LaTi0.25Co0.75O3 (Pnma, #62), random solid solution by r2SCAN+U => ΔH_mix -81.9 meV/atom, ΔH_mix/[x(1 − x)] -2.183 eV per shared site, ρ 6.65 g/cm³, relative volume deviation from Vegard's law 0.4 %